With binary-encounter-Bethe (BEB) theory on G0W0 levels//ωB97X-D3(BJ), we obtain for gaseous CF3CH2CH3 (name: 1,1,1-trifluoropropane) (remark: not checked against measurements) a total cross section for ionization by electron impact at 15 eV of 0.222 Å², a total cross section for ionization by electron impact at 20 eV of 1.81 Å², a total cross section for ionization by electron impact at 30 eV of 5.12 Å², a total cross section for ionization by electron impact at 50 eV of 8.57 Å², a total cross section for ionization by electron impact at 70 eV of 9.85 Å² and a total cross section for ionization by electron impact at 100 eV of 10.3 Å². With binary-encounter-Bethe (BEB) theory on G0W0 levels//ωB97X-D3(BJ), we obtain for gaseous SOF4 (name: thionyl tetrafluoride) (remark: not checked against measurements) a total cross section for ionization by electron impact at 15 eV of 0.0591 Å², a total cross section for ionization by electron impact at 20 eV of 0.855 Å², a total cross section for ionization by electron impact at 30 eV of 3.29 Å², a total cross section for ionization by electron impact at 50 eV of 6.23 Å², a total cross section for ionization by electron impact at 70 eV of 7.56 Å² and a total cross section for ionization by electron impact at 100 eV of 8.23 Å². With binary-encounter-Bethe (BEB) theory on G0W0 levels//ωB97X-D3(BJ), we obtain for gaseous SnF4(OH2) (name: aquatetrafluorotin) (remark: not checked against measurements) a total cross section for ionization by electron impact at 15 eV of 0.0292 Å², a total cross section for ionization by electron impact at 20 eV of 1.55 Å², a total cross section for ionization by electron impact at 30 eV of 4.66 Å², a total cross section for ionization by electron impact at 50 eV of 8.00 Å², a total cross section for ionization by electron impact at 70 eV of 9.38 Å² and a total cross section for ionization by electron impact at 100 eV of 9.97 Å².